formula, space group, method, remark, mixing energy relative to V3Au and Zr3Au in the Pm-3n structure [meV per atom]
ZrV5Au2, #115, WC, doubtful: it includes the strain energy of another functional's geometry, 56.37